{"compound": "H2O2 on clean Pd(111)", "system": "molecular adsorption, coverage 0.95 nm⁻²", "method": "r2SCAN+rVV10", "remark": "at best metastable, as a reacted form is lower in r2SCAN+rVV10", "deformation energy of the substrate [eV]": 0.01, "adsorbate contribution to the deformation energy [eV]": 0.02, "interaction energy of the deformed adsorbate and surface [eV]": -0.67, "nonlocal vdW term of the adsorption energy [eV]": -0.19, "ΔZPE of adsorption [eV]": 0.01, "highest harmonic ν̃ of the adsorbate [1/cm]": 3657}
{"compound": "XeF2 on hydroxylated wurtzite ZnO(0001) (5.6 bridging OH/nm²)", "system": "molecular adsorption, coverage 0.92 nm⁻²", "method": "r2SCAN+rVV10", "remark": "the slab has an unscreened polarization field; at best metastable, as a reacted form is lower in r2SCAN+rVV10", "deformation energy of the substrate [eV]": 0.04, "adsorbate contribution to the deformation energy [eV]": 0.02, "interaction energy of the deformed adsorbate and surface [eV]": -0.56, "nonlocal vdW term of the adsorption energy [eV]": -0.21, "ΔZPE of adsorption [eV]": 0.01, "highest harmonic ν̃ of the adsorbate [1/cm]": 517}
{"compound": "HBr adsorbed on the clean m-WO3(001) surface", "system": "molecular adsorption, coverage 0.92 nm⁻²", "method": "r2SCAN+rVV10", "remark": "at best metastable, as a reacted form is lower in r2SCAN+rVV10", "deformation energy of the substrate [eV]": 0.17, "adsorbate contribution to the deformation energy [eV]": 0.05, "interaction energy of the deformed adsorbate and surface [eV]": -0.85, "nonlocal vdW term of the adsorption energy [eV]": -0.22, "ΔZPE of adsorption [eV]": 0.04, "highest harmonic ν̃ of the adsorbate [1/cm]": 1837}
{"compound": "Ta(NMe2)5 adsorbed on hydroxylated bixbyite In2O3(111), with 3.4 bridging OH per nm²", "system": "molecular adsorption, coverage 0.56 nm⁻²", "method": "r2SCAN+rVV10", "remark": "the gap nearly closes, so it's sensitive to the cell and method; a bond of the surface opens", "deformation energy of the substrate [eV]": 0.69, "adsorbate contribution to the deformation energy [eV]": 0.83, "interaction energy of the deformed adsorbate and surface [eV]": -2.94, "nonlocal vdW term of the adsorption energy [eV]": -0.85}
{"compound": "acetylacetone (enol) adsorbed on Ge(111), with one H on each top Ge atom", "system": "molecular adsorption, coverage 0.80 nm⁻²", "method": "r2SCAN+rVV10", "deformation energy of the substrate [eV]": 0.01, "adsorbate contribution to the deformation energy [eV]": 0.00, "interaction energy of the deformed adsorbate and surface [eV]": -0.36, "nonlocal vdW term of the adsorption energy [eV]": -0.27}
{"compound": "iPrOH adsorbed on Si(111), with one Cl on each top Si atom", "system": "coverage 0.87 per nm², intact", "method": "r2SCAN+rVV10", "deformation energy of the substrate [eV]": 0.00, "adsorbate contribution to the deformation energy [eV]": 0.00, "interaction energy of the deformed adsorbate and surface [eV]": -0.27, "nonlocal vdW term of the adsorption energy [eV]": -0.18}
{"compound": "acetylacetone (enol) adsorbed on GaN(0001), with H on three in four of the top Ga atoms", "system": "molecular adsorption, coverage 0.95 nm⁻²", "method": "r2SCAN+rVV10", "remark": "the slab has an unscreened polarization field; at best metastable, as a reacted form is lower in r2SCAN+rVV10; a bond of the surface opens", "deformation energy of the substrate [eV]": 0.61, "adsorbate contribution to the deformation energy [eV]": 0.94, "interaction energy of the deformed adsorbate and surface [eV]": -3.35, "nonlocal vdW term of the adsorption energy [eV]": -0.49}
{"compound": "W(CO)6 on C-type (bixbyite) Y2O3(111) after fluorination to 3.1 bridging F per square nanometre", "system": "molecular adsorption, coverage 0.52 nm⁻²", "method": "r2SCAN+rVV10", "deformation energy of the substrate [eV]": 1.28, "adsorbate contribution to the deformation energy [eV]": 1.94, "interaction energy of the deformed adsorbate and surface [eV]": -4.52, "nonlocal vdW term of the adsorption energy [eV]": -0.59}
{"compound": "NO bound to hydroxylated monoclinic HfO2(001), areal density of bridging OH 7.6/nm²", "system": "molecular adsorption, coverage 0.95 nm⁻²", "method": "r2SCAN+rVV10", "deformation energy of the substrate [eV]": 0.06, "adsorbate contribution to the deformation energy [eV]": 0.00, "interaction energy of the deformed adsorbate and surface [eV]": -0.57, "nonlocal vdW term of the adsorption energy [eV]": -0.15, "ΔZPE of adsorption [eV]": 0.05, "highest harmonic ν̃ of the adsorbate [1/cm]": 1915}
{"compound": "MoO2Cl2 on GaAs(110) with every top Ga capped by one OH and every top As capped by one H", "system": "molecular adsorption, coverage 0.74 nm⁻²", "method": "r2SCAN+rVV10", "remark": "the surface is metastable, as it has a lower form; at best metastable, as a reacted form is lower in r2SCAN+rVV10", "deformation energy of the substrate [eV]": 0.39, "adsorbate contribution to the deformation energy [eV]": 0.94, "interaction energy of the deformed adsorbate and surface [eV]": -2.62, "nonlocal vdW term of the adsorption energy [eV]": -0.34, "ΔZPE of adsorption [eV]": 0.02, "highest harmonic ν̃ of the adsorbate [1/cm]": 986}
{"compound": "EtOH adsorbed on TiN(111), with a full layer of F in the places of the next N", "system": "molecular adsorption, coverage 1.08 nm⁻²", "method": "r2SCAN+rVV10", "remark": "an idealized termination", "deformation energy of the substrate [eV]": 0.02, "adsorbate contribution to the deformation energy [eV]": 0.00, "interaction energy of the deformed adsorbate and surface [eV]": -0.31, "nonlocal vdW term of the adsorption energy [eV]": -0.20}
{"compound": "EtOH adsorbed on β-Si3N4(0001) with 6.0 Si-H and 6.0 NH per nm²", "system": "molecular adsorption, coverage 0.67 nm⁻²", "method": "r2SCAN+rVV10", "deformation energy of the substrate [eV]": 0.15, "adsorbate contribution to the deformation energy [eV]": 0.01, "interaction energy of the deformed adsorbate and surface [eV]": -0.70, "nonlocal vdW term of the adsorption energy [eV]": -0.22}